Relaxed structures from a DFT study of the reaction (CH3)2NNH2* → N(CH3)2* + NH2* on Ru(0001) precovered with 9.8 CO per nm²

They can include metastable forms and reference structures, such as a clean host or a free molecule. Learned potentials proposed many of the starting structures, and made any amorphous part.

A slab (C10O10Ru64), relaxed in rev-vdW-DF2 with the first 32 atoms held:
84
Lattice="10.8425 0 0 -5.4212 9.3898 0 0 0 25" pbc="T T F"
Ru 0 1.565 6
Ru 2.711 1.565 6
Ru 5.421 1.565 6
Ru 8.132 1.565 6
Ru -1.355 3.912 6
Ru 1.355 3.912 6
Ru 4.066 3.912 6
Ru 6.777 3.912 6
Ru -2.711 6.26 6
Ru 0 6.26 6
Ru 2.711 6.26 6
Ru 5.421 6.26 6
Ru -4.066 8.607 6
Ru -1.355 8.607 6
Ru 1.355 8.607 6
Ru 4.066 8.607 6
Ru 1.355 0.783 8.138
Ru 4.066 0.783 8.138
Ru 6.777 0.783 8.138
Ru 9.487 0.783 8.138
Ru 0 3.13 8.138
Ru 2.711 3.13 8.138
Ru 5.421 3.13 8.138
Ru 8.132 3.13 8.138
Ru -1.355 5.477 8.138
Ru 1.355 5.477 8.138
Ru 4.066 5.477 8.138
Ru 6.777 5.477 8.138
Ru -2.711 7.825 8.138
Ru 0 7.825 8.138
Ru 2.711 7.825 8.138
Ru 5.421 7.825 8.138
Ru 0 1.544 10.244
Ru 2.711 1.564 10.241
Ru 5.422 1.572 10.24
Ru 8.149 1.558 10.23
Ru -1.355 3.911 10.234
Ru 1.363 3.919 10.245
Ru 2.728 6.263 10.244
Ru 5.429 6.274 10.234
Ru -4.065 8.615 10.239
Ru -1.342 8.605 10.247
Ru 1.363 8.603 10.246
Ru 4.066 8.595 10.243
Ru 4.073 3.916 10.289
Ru 6.774 3.906 10.278
Ru -2.703 6.26 10.264
Ru -0.004 6.26 10.287
Ru 1.396 0.828 12.342
Ru 0.032 7.824 12.346
Ru 2.666 7.802 12.348
Ru 4.07 0.807 12.393
Ru 6.78 0.813 12.382
Ru 9.493 0.834 12.425
Ru 2.701 3.104 12.372
Ru 5.406 3.109 12.369
Ru 8.131 3.159 12.357
Ru 6.791 5.446 12.429
Ru -1.338 5.526 12.382
Ru 1.37 5.533 12.352
Ru 4.052 5.47 12.432
Ru -2.675 7.849 12.434
Ru 0.008 3.146 12.489
Ru 5.426 7.827 12.515
C 3.938 3.939 13.831
C 4.019 8.657 13.838
C 5.513 6.248 13.915
C -1.464 7.034 13.895
C -3.941 8.62 13.866
C -0.85 2.034 14.026
C 0.665 4.27 13.971
C 7.629 4.368 13.973
C 4.011 0.812 14.304
C 6.915 1.027 14.275
O 4 3.77 15.002
O 3.74 8.537 14.983
O -3.987 8.896 15.017
O 7.732 4.298 15.139
O 0.835 4.534 15.1
O 5.457 6.199 15.093
O -1.264 7.016 15.057
O -0.895 2.041 15.197
O 6.99 1.161 15.415
O 3.98 0.8 15.452
